Calculated properties

Compound & Case & Theory & Remark & Stable charge across the gap of Si0.75Ge0.25 [e] \\
\hline
O vacancy with added OH near the interface of SiO2 on Si0.75Ge0.25(001) strained to Si & 0.3 Å from interface 1 on the Si$_{0.75}$Ge$_{0.25}$ side & HISS & one site in one model; shallow levels aren't counted; a lower structure may be missing & 1 \\